First-principles data

initially clean Ir(111) after adsorption of 3.9 S atoms per nm², reaction H2S(g) → S(surface) + H2(g), A = 0.76 nm² per surface cell by RPBE//r2SCAN+rVV10 (remark: r2SCAN+rVV10 missed its lab check) => mean reaction energy (from zero up to this coverage) -1.72 eV
Si-terminated NbSi<sub>2</sub>(10-12) with one Nb atom 4.1 Å below the surface replaced by Mg by rev-vdW-DF2 => height of Mg above the clean surface's top atoms -4.08 Å, displacement of Mg from the lattice site 0.06 Å, distance from Mg to the nearest Si 2.66 Å, distance from Mg to the nearest Nb 3.14 Å, Bader charge of Mg 1.54 e, largest displacement of a host atom 0.16 Å
third intermediate in the aqueous cleavage of the Si-O bond of SiF3-OSiH3 (a cluster model of SiO2) by H2PO4⁻, 3 further explicit waters, etchant at 1 mol/L, associative path; at this point: adduct by ωB97M-V/SMD//B3LYP-D4 => Si-O Wiberg bond order (bond to the leaving group) 0.49, intrinsic atomic orbital charge on the central Si 1.92 e, intrinsic atomic orbital charge on the leaving O -0.98 e
OH-covered a-InGaZnO<sub>4</sub> with 6.9 OH nm⁻², reaction O-H* + O-AlCl2* → (O)2AlCl* + HCl (later ligand exchange; following O-H* + AlCl3 → O-AlCl2* + HCl; the grafted Al is bonded to one O and one OH of the surface), lateral cell area of 1.16 nm² by HSE06-D3(BJ)//r2SCAN+rVV10 (remark: r2SCAN+rVV10 missed its lab check on barriers; may be largely strain; one patch of a glass that a learned potential made; the products lie above the transition state; the saddle covers only part of the step) => activation barrier 1.08 eV